DFT results

[DFT (r2SCAN)] Li3AmP2 (space group P-3m1): ΔH_f = -0.99 eV atom⁻¹
[DFT (r2SCAN)] SrBaSi (space group #129): ΔH_f = -0.44 eV atom⁻¹
[r2SCAN+rVV10] Ba8SbAs3Br4 (space group #166): ΔH_f = -1.86 eV atom⁻¹
[r2SCAN+U+rVV10] MnMgRbCl6 (space group #5): ΔH_f = -1.78 eV atom⁻¹
[DFT (r2SCAN)] Ag3CaSr (space group #63): ΔH_f = -0.28 eV atom⁻¹
[DFT (r2SCAN)] ZrIr4Zn2Ga (space group P4/mmm): ΔH_f = -0.59 eV atom⁻¹
[r2SCAN+U] Sr2CaCu2O4Cl2 (space group I4/mmm): ΔH_f = -2.28 eV atom⁻¹
[DFT (r2SCAN)] Au3SrBa5 (space group #10): ΔH_f = -0.57 eV atom⁻¹
[DFT (r2SCAN)] LuPuO4 (space group P4/mmm): ΔH_f = -3.45 eV atom⁻¹
[DFT (r2SCAN)] Sr2CaAlO4F (space group Fmmm): ΔH_f = -3.38 eV atom⁻¹
[r2SCAN+rVV10] PdLa2Se3 (space group #62): ΔH_f = -1.92 eV atom⁻¹
[r2SCAN+rVV10] CuBaTe2 (space group #119): ΔH_f = -1.01 eV atom⁻¹
[r2SCAN+rVV10] RbIn2AcBr6 (space group R3): ΔH_f = -1.56 eV atom⁻¹
[r2SCAN+rVV10] C9H5Cl2NO (space group #13): ΔH_f = -0.14 eV atom⁻¹
[DFT (r2SCAN)] Bi3Ga3La10 (space group #189): ΔH_f = -0.72 eV atom⁻¹
[DFT (r2SCAN)] ZnAg8Ca3 (space group #160): ΔH_f = -0.17 eV atom⁻¹
[DFT (r2SCAN)] AlMnCu2 Heusler alloy: ΔH_f = -0.23 eV atom⁻¹
[r2SCAN+rVV10] C6H8N2O4 (space group #14): ΔH_f = -0.44 eV atom⁻¹
[DFT (r2SCAN)] Zn5Ni6Ta (space group #65): ΔH_f = -0.24 eV atom⁻¹
[DFT (r2SCAN)] AuCu2F6 (space group #15): ΔH_f = -1.46 eV atom⁻¹
[DFT (r2SCAN)] Al5Mn6Ti (space group #71): ΔH_f = -0.31 eV atom⁻¹
[DFT (r2SCAN)] Al2Fe3V (space group #65): ΔH_f = -0.20 eV atom⁻¹
[DFT (r2SCAN)] Pd3MoHf4 (space group #123): ΔH_f = -0.51 eV atom⁻¹
[DFT (r2SCAN)] In3Pd4Zr2 (space group #164): ΔH_f = -0.62 eV atom⁻¹
[DFT (r2SCAN)] Ca2Ir7Al12 (space group P-6): ΔH_f = -0.84 eV atom⁻¹
[DFT (r2SCAN)] Hf2AlC (space group R-3m): ΔH_f = -0.73 eV atom⁻¹
[r2SCAN+rVV10] PuCdRb2Se4 (space group #10): ΔH_f = -1.34 eV atom⁻¹
[DFT (r2SCAN)] MoV3Nb (space group #12): ΔH_f = -0.02 eV atom⁻¹
[r2SCAN+rVV10] CdSbO2F (space group #11): ΔH_f = -1.75 eV atom⁻¹
[r2SCAN+rVV10] NpY2K2S6 (space group #12): ΔH_f = -2.09 eV atom⁻¹
[DFT (r2SCAN)] TaCuS2 (space group #186): ΔH_f = -0.91 eV atom⁻¹
[DFT (r2SCAN)] VZr6Te2 (space group #189): ΔH_f = -0.50 eV atom⁻¹